DFT results

rMS-RPBEl run on ordered MoSe₁.₅Te₀.₅ [No. 6], sheet, 1 layer (remark: doubtful) finished: electron affinity = 4.98 eV
PBEsol+DMFT run on TaRh2Al [I4/mmm] finished: maximum PM-phase persistent d-shell moment = 0.014 μ_B, largest equal-time local magnetic moment of any d shell = 1.215 μ_B, mass enhancement m*/m = 1.058
r²SCAN run on ordered Sc₀.₅Ga₀.₂₅Al₀.₂₅N [No. 10], point defect Pb_{Al}, 1 in 4 finished: lattice parameter a = 5.340 Å, lattice constant b = 3.106 Å, cell length c = 5.395 Å, mean distance between the dopant and its 6 nearest neighbours = 2.255 Å, relative change in volume per atom = 3.969 %
GGA-PBEsol run on Th2NBiO [I-4m2], C substituting for N, 1 in 5 finished: computed maximum gap around the Fermi energy = 0.324 eV, computed energy of the lowest unoccupied state relative to the highest occupied state = 0.000 eV
BEEF-vdW run on Ti₅Se₄ [No. 87], (001) surface plane, 3.4 Å film (remark: doubtful: the gap is so narrow that the bands may be crossed or inverted) finished: computed minimum direct band gap = 0.130 eV
PBEsol+DMFT run on TaFe₂Sn [No. 225], point defect Ga_{Sn}, 1 in 8 (remark: not the ground state) finished: maximum PM-phase persistent d-shell moment = 0.863 μ_B, largest equal-time local magnetic moment of any d shell = 1.851 μ_B
r²SCAN run on Ag₂GeTe₃ [No. 36] (remark: doubtful: the gap is so narrow that the bands may be inverted) finished: hole effective mass (harmonic mean over directions) = 0.265 m_0
GGA-PBEsol run on Ba6Se4S [C2/m] finished: E_f = -1.84 eV per atom
GGA-PBEsol run on Li₃CuCl₄ [No. 160], point defect O_{Cl} (site 4 of 4), 1 in 16 finished: energy of substitution = 0.72 eV
GGA-PBEsol run on HfPdCu [No. 107] finished: electronic density of states near the Fermi level (within about 0.2 eV) = 0.397 states/eV per atom, mean magnitude of the group velocity on the Fermi surface = 4.937 10⁵ m/s, G_VRH = 62.12 GPa, Hill-averaged Young's modulus = 165.9 GPa, single-crystal elastic constant C11 = 203.6 GPa, single-crystal elastic constant C12 = 159.3 GPa
GGA-PBEsol run on MgZn2F6 [P-31m], (10-10) surface, 13.3 Å film finished: computed minimum direct band gap = 4.522 eV
GGA-PBEsol run on ScAgZn2 [Fm-3m], (110) surface, 9.0 Å film finished: electronic density of states near the Fermi level (within about 0.2 eV) = 0.424 states/eV per atom
r²SCAN run on NbTi₃O₈ [No. 8] finished: electronic density of states near the Fermi level (within about 0.4 eV) = 0.525 states/eV per atom
HISS run on CrPd6Zn [Pmmm], Ni substituting for Zn, 1 in 4 finished: electronic density of states near the Fermi level (within about 0.4 eV) = 0.374 states/eV per atom, spin polarization ratio near the Fermi energy = -38.50 %, total spin moment ms of the cell = 5.674 μ_B, largest atomic spin magnetic moment = 3.754 μ_B
SevenNet-0 (machine-learned potential) run on ordered Ge₀.₂₅Si₀.₇₅ [No. 157], point defect V_{Ge}× (site 1 of 2), 72-atom cell, Si-rich finished: E_f = 2.51 eV
OFR2 run on MgLa₇ [No. 225], point defect Mg_{La}× (next to 12 La), 32-atom cell finished: electronic density of states near the Fermi level (within about 0.4 eV) = 1.387 states/eV per atom